asymmetric 73° grain boundary (4 -1 -3)/(-2 1 15) in D023 Al3Zr by GGA-PBEsol (remark: not checked against measurements) -> grain boundary energy 1.23 J/m²
12.7° [110] asymmetric tilt grain boundary (-6 6 7)/(-7 7 5) in fcc Cu by RPBE (remark: not checked against measurements; a lower structure may exist; may depend on the cell's size) -> grain boundary energy 0.5 J/m²
Σ65 (740)[001] symmetric tilt grain boundary in diamond-cubic Si by GGA-PBEsol (remark: not checked against measurements) -> grain boundary energy 0.553 J/m²
Σ61 (650)[001] symmetric tilt grain boundary in fcc Ir by GGA-PBEsol (remark: the same calculation in r2SCAN missed its lab check) -> grain boundary energy 1.535 J/m²
(33-62)[1-100] symmetric tilt grain boundary in hcp Ru by GGA-PBEsol (remark: the same calculation in r2SCAN missed its lab check) -> grain boundary energy 2.047 J/m²
Σ5 (430)/(100)[001] asymmetric tilt grain boundary in bcc W by RPBE (remark: the same calculation in r2SCAN missed its lab check) -> grain boundary energy 2.519 J/m²
sigma-3 asymmetric tilt grain boundary (11-1)/(-1-15) with tilt axis [1-10] in fcc Rh by r²SCAN (remark: this method missed its lab check) -> grain boundary energy 1.271 J/m², excess volume per area 0.23 Å
Σ75 (7-51)[11-2] symmetric tilt grain boundary in CsCl-type RuAl by GGA-PBEsol (remark: not checked against measurements; may depend on the cell's size) -> grain boundary energy 1.726 J/m²
(133) TB in C54 TiSi2, with a the shortest axis and c the longest by GGA-PBEsol (remark: not checked against measurements) -> grain boundary energy 0.600 J/m²
Σ31 (651)[-111] symmetric tilt grain boundary in bcc Nb by GGA-PBEsol (remark: the same calculation in r2SCAN missed its lab check; may depend on the cell's size) -> grain boundary energy 0.895 J/m²
Σ37 (743)[-111] symmetric tilt grain boundary in bcc Ta by RPBE (remark: the same calculation in r2SCAN missed its lab check; may depend on the cell's size) -> grain boundary energy 0.803 J/m²
asymmetric 61.9° grain boundary (1 -5 5)/(-7 -1 1) (Σ17) in bcc Mo by r²SCAN (remark: not checked against measurements) -> grain boundary energy 1.98 J/m²
(221)[1-10] symmetric tilt grain boundary in WSi2 with the C11b structure by GGA-PBEsol (remark: not checked against measurements) -> grain boundary energy 1.818 J/m²
Σ53 (950)[001] symmetric tilt grain boundary in fcc Al by RPBE (remark: the same calculation in r2SCAN missed its lab check) -> grain boundary energy 0.513 J/m²
(11-28)[1-100] symmetric tilt grain boundary in hcp Zr by r²SCAN (remark: this method missed its lab check; r2SCAN puts another bulk phase lower; may depend on the cell's size; the boundary is a wide layer) -> grain boundary energy 0.631 J/m², excess volume per area -0.02 Å
Σ3 (112)[1-10] symmetric tilt grain boundary in bcc Fe by RPBE (remark: the same calculation in r2SCAN missed its lab check; sensitive to the k-points) -> grain boundary energy 0.386 J/m²
the (110) twin boundary in MnP-type NiSi by RPBE (remark: not checked against measurements) -> grain boundary energy 0.546 J/m²
Σ59 (7-13)[11-2] symmetric tilt grain boundary in rock-salt TiC by GGA-PBEsol (remark: not checked against measurements) -> grain boundary energy 2.382 J/m²
Σ7 (21-30)[0001] symmetric tilt grain boundary in hcp Re by RPBE (remark: the same calculation in r2SCAN missed its lab check) -> grain boundary energy 1.520 J/m²
(21-31) twinning boundary in the WC-type phase of TaN by r²SCAN (remark: not checked against measurements) -> grain boundary energy 2.895 J/m², excess volume per area 0.50 Å
Σ11 (113)[1-10] symmetric tilt grain boundary in diamond-cubic C by HSE (remark: not checked against measurements) -> grain boundary energy 2.454 J/m²
(311) twin interface in beta-tin by RPBE (remark: the same calculation in r2SCAN missed its lab check; may depend on the cell's size; the boundary is a wide layer) -> grain boundary energy 0.211 J/m²
the Σ11 (332)[1-10] symmetric tilt grain boundary in CsCl-type NiAl by RPBE (remark: not checked against measurements) -> grain boundary energy 0.740 J/m²
the Σ5 (310)[001] symmetric tilt grain boundary in fcc Ag by r²SCAN (remark: this method missed its lab check) -> grain boundary energy 0.552 J/m², excess volume per area 0.39 Å
Σ5 (210)[001] symmetric tilt grain boundary in rock-salt TaC by RPBE (remark: not checked against measurements) -> grain boundary energy 1.629 J/m²
the Σ5 (310)[001] symmetric tilt grain boundary in CsCl-type IrAl by GGA-PBEsol (remark: not checked against measurements) -> grain boundary energy 1.344 J/m²
Σ19 (331)[1-10] symmetric tilt grain boundary in rock-salt HfN by RPBE (remark: not checked against measurements) -> grain boundary energy 1.679 J/m²
(11-23)[1-100] symmetric tilt grain boundary in hcp Os by RPBE (remark: the same calculation in r2SCAN missed its lab check) -> grain boundary energy 2.164 J/m²
asymmetric grain boundary in FeB-type TiSi with boundary planes (-1 -1 0) and (1 4 -3) and a misorientation angle of 93° by r²SCAN (remark: not checked against measurements; a lower structure may exist) -> grain boundary energy 1.53 J/m²
the asymmetric 61° grain boundary (-7 -1 2)/(-5 3 2) in MnP-type RhSi by r²SCAN (remark: not checked against measurements; a lower structure may exist) -> grain boundary energy 1.23 J/m²
the asymmetric 48.9° grain boundary (1 -4 0)/(-10 -2 7) (Σ51) in L12 Al3Lu by RPBE (remark: not checked against measurements) -> grain boundary energy 0.82 J/m²
(332)[1-10] symmetric tilt grain boundary in θ-CuAl2 by RPBE (remark: not checked against measurements; sensitive to the k-points) -> grain boundary energy 0.175 J/m²